DFT results

1. Si: the Si(001) surface with 1 Cl, 1 Ge and 3 Si added, structure facfaa: r2SCAN E − E_start -1.79 eV